1. O in-diffusion at hexagonal MoSi<sub>2</sub>(10-11) with Si termination, 1.4 O nm⁻², initial state: lowest-energy site ≤ 2.15 Å deep, final state: lowest-energy site 2.15–4.3 Å deep: rev-vdW-DF2 (remark: not checked against measurements; a host atom moved far off its site; not the effective barrier, as the route passes a lower minimum that would trap the atom) E<sub>TS</sub> − E<sub>IS</sub> without zero-point energy 1.28 eV
2. B diffusion into the Al/Co-terminated CoAl(110) surface, 1.5 B nm⁻², initial state: lowest-energy site ≤ 2.15 Å deep, final state: lowest-energy site 2.15–4.3 Å deep: rev-vdW-DF2 (remark: not checked against measurements; run without spin, though it may be magnetic; a host atom moved far off its site; not the effective barrier, as the route passes a lower minimum that would trap the atom) E<sub>TS</sub> − E<sub>IS</sub> without zero-point energy 2.53 eV
3. P diffusing inward at the Al-terminated γ-TiAl(110) surface, indices of the four-atom cell, 1.5 P atoms/nm², from its most stable site up to 2.15 Å deep to that 2.15 to 5 Å deep: RPBE on rescaled rev-vdW-DF2 geometries (remark: not checked against measurements; a whole plane shifted sideways, so it may depend on the slab's size; not the effective barrier, as the route passes a lower minimum that would trap the atom) E<sub>TS</sub> − E<sub>IS</sub> without zero-point energy 2.19 eV
4. near-surface F diffusion into the Sc-terminated ScSi(010) slab, axes c < a < b, 1.7 F atoms/nm², from its most stable site up to 2.15 Å deep to that 2.15 to 4.3 Å deep: RPBE on rescaled rev-vdW-DF2 geometries (remark: not checked against measurements; run without spin, though it may be magnetic; metastable, as a structure with a displaced host atom lies lower; not the effective barrier, as the route passes a lower minimum that would trap the atom) E<sub>TS</sub> − E<sub>IS</sub> without zero-point energy -0.01 eV